Computed values

gas-phase abstraction Si(CH3)3(N(CH3)2) + F → Si(CH2)(CH3)2(N(CH3)2) + HF / ωB97X-D3(BJ) / F-H bond length in the second product (bond formed by the reaction) 0.93 angstrom / BO_Mayer(F–H) of the new bond in product 2 0.97 / Hirshfeld charge of the fluorine atom in the second product -0.22 e
the reactant complex of the gas-phase oxidative addition Ru(CO)4 + HF → RuHF(CO)4, singlet / ωB97X-D3(BJ) / F–H distance (bond broken in the reaction) 0.96 angstrom / Mayer bond order (MBO) of the F–H bond cleaved during the reaction 0.89 / Ru-F bond distance (bond that forms during the reaction) 3.21 angstrom / Mayer bond order of the Ru–F bond formed in the reaction 0.03 / Ru-H bond distance (bond that forms during the reaction) 2.25 angstrom / Mayer bond order of the Ru–H bond formed in the reaction 0.08